HSE06 predicts that Hf on Al's site next to Hf on Al's site in wurtzite AlN (P63mc) (charge +1, spin 1/2, about Cs symmetry, nucleus: Al with 4 N at 1.88 to 1.89 Å, 3.19 Å from the atom with the most spin, mean of 2 alike) (remark: the isotropic part lacks core polarization) has a ²⁷Al isotropic hyperfine coupling constant of 13.9 MHz and a ²⁷Al dipolar hyperfine coupling b (A_∥ = a_iso + 2b) of 0.81 MHz.

PBEsol on HSE06 geometries predicts that the Si_Al–La_Al complex in corundum (aluminium oxide) (charge 0, spin 1/2, about C1 symmetry, nucleus: Al with 6 O at 1.71 to 2.05 Å, 3.91 Å from the atom with the most spin) (remark: this charge is never the stable one; the isotropic part lacks core polarization) has a ²⁷Al isotropic hyperfine coupling constant of 56.7 MHz and a ²⁷Al dipolar hyperfine coupling b (A_∥ = a_iso + 2b) of 2.53 MHz.